First-principles data

crystal	symmetry	system	method	remark	result	experiment
cubic NiS	#216	-	r²SCAN	-	volumetric mass density 4.82 g/cm3; E_hull (compound itself excluded from the hull) 78 meV per atom; cohesive energy per atom 4.19 eV per atom; N(EF) 0.96 per eV per atom	NiS (phase not stated): cohesive energy 189 kcal/mol; NiS (rhombohedral, R3m): density 5.5 g/cm³
monoclinic TiSc3N3	#8	-	PBEsol	-	volumetric mass density 4.33 g/cm3; E_hull (compound itself excluded from the hull) 41 meV per atom; N(EF) 0.41 per eV per atom	-
hexagonal TmHS	#187	-	HSE06	4f levels left out	calculated bandgap 2.41 eV	-
Cu2MgHfO4	P2/m	-	r²SCAN+U	-	volumetric mass density 6.53 g/cm3; E_hull (compound itself excluded from the hull) 50 meV per atom	-
tetragonal Zn2CuLi3Ge2	#115	-	r²SCAN	-	total magnetic moment per atom 0.00 Bohr magnetons per atom	-
rhombohedral Zr5KN6	#166	-	r²SCAN	-	volumetric mass density 6.12 g/cm3; E_hull (compound itself excluded from the hull) 27 meV per atom; cohesive energy per atom 6.56 eV per atom; N(EF) 0.28 per eV per atom	-
monoclinic Ti2Ni3Li4O9	#12	compare: mixture	BEEF-vdW	-	E_f (BEEF-vdW) -1.979 eV per atom; BEEF-vdW ensemble standard deviation of the formation energy 0.249 eV per atom; spread in the energy relative to the mixture of competing phases 5 meV per atom; proportion of ensemble members predicting it to be more stable than the competing-phase mixture 0.00 %	-
orthorhombic CdSiP2	#33	start: r²SCAN	G0W0@r²SCAN	-	minimum direct gap from r²SCAN-based G₀W₀ 2.57 eV; r2SCAN-based G0W0 direct–fundamental gap difference 0.08 eV	CdSiP2 (chalcopyrite, I-42d): smallest direct gap 2.71 eV (90 K, thermoreflectance)
orthorhombic PtI2	#58	-	r²SCAN	-	cell volume per atom 36.2 Å^3/atom	-
hexagonal ReWB8	#187	-	time-dependent r²SCAN	-	main EELS peak energy (TDDFT) 26.6 eV	-
hexagonal GaSiAsSe	#187	-	r²SCAN+D4	-	shear modulus μ 22 GPa; Young's modulus of elasticity 54 GPa	-
triclinic Bi4O2F10	#2	-	HSE06	-	calculated bandgap 4.51 eV	-
tetragonal In4Pt4Ti4MgLi2	#111	-	r²SCAN	-	ΔHf -0.71 eV per atom	-
orthorhombic ScO	#59	-	r²SCAN	-	bulk modulus B 135 GPa	-
trigonal Mg3Se4	#164	-	r²SCAN+rVV10	-	total magnetic moment per atom 0.00 Bohr magnetons per atom	-
inverse trirutile Cr2TeO6	-	-	r²SCAN+U	-	volumetric mass density 5.79 g/cm3; E_hull (compound itself excluded from the hull) -124 meV per atom	-